Computed values

r²SCAN + spin-orbit coupling gives electrons in Ba2ZnBiP (P21/m) (remark: The undoped crystal's own electrons and holes change the coefficient by 10 μV/K or more up to 10¹⁹ per cm³ at 600 K and up to 10²⁰ at 900 K, and the second set's often at heavier doping and lower temperature too. Those values, of which some even have their sign reversed, hang on the gap, and on giving electrons and holes the same relaxation time. r2SCAN usually makes a gap too narrow. HSE06 gives these bands a gap of 0.64 eV) a peak τ-scaled power factor σS²/τ at 300 K of 17 ×10¹⁰ W/(m K² s), a peak τ-scaled power factor σS²/τ at 600 K of 37 ×10¹⁰ W/(m K² s) and a peak τ-scaled power factor σS²/τ at 900 K of 51 ×10¹⁰ W/(m K² s). r²SCAN + spin-orbit coupling predicts that p-type carriers in tin tungsten oxide (SnW2O8) (P2/c) (remark: The holes are so heavy that they may hop rather than move in bands, which the calculation assumes) has a peak τ-scaled power factor σS²/τ at 300 K of 15 ×10¹⁰ W/(m K² s), a peak τ-scaled power factor σS²/τ at 600 K of 19 ×10¹⁰ W/(m K² s) and a peak τ-scaled power factor σS²/τ at 900 K of 19 ×10¹⁰ W/(m K² s).